Simulation summary

CaPdCl$_6$ [P-31c, trigonal] / r2SCAN+rVV10 / heat of formation: -1.4 eV per atom
Rb$_7$Fe$_2$F$_{11}$ [C2/m, monoclinic] / r2SCAN+U / heat of formation: -2.8 eV per atom
(H$_3$O)Cl$_3$ [C2/m, monoclinic] / r2SCAN+D4 / heat of formation: -0.7 eV per atom
BaCu$_6$Si$_2$ [P4/mmm, tetragonal] / r2SCAN+rVV10 / heat of formation: -0.1 eV per atom
CoAl [P2$_1$3, cubic] / PBE / heat of formation: -0.4 eV per atom; vs measured: CoAl (cubic, Pm-3m): formation enthalpy = -0.5726 eV/atom (298 K)
NiCrS$_2$ [R3m, rhombohedral] / r2SCAN+rVV10 / heat of formation: -0.7 eV per atom
RbNaS [P4/nmm] / HSE06 / heat of formation: -1.2 eV per atom
Cs$_3$Fe$_2$W$_9$O$_{30}$ [P1, triclinic] / r2SCAN+U / heat of formation: -2.2 eV per atom